Computed values

When CdHgTe2 (P4/mmm) is calculated with GGA-PBEsol, the C13 is 31.88 GPa, the C33 is 115.0 GPa, the C44 is 16.27 GPa, the Poisson's ratio (Voigt–Reuss–Hill average) is 0.322, the polycrystalline longitudinal elastic wave velocity vl is 3.198 km/s and the shear sound speed (polycrystalline) is 1.638 km/s.
We ran WC on Mg2TiPb (P4/mmm) and found that its density of states within about 0.2 eV of the Fermi energy is 0.666 states/eV per atom and its average electron speed at the Fermi level is 3.678 10⁵ m/s.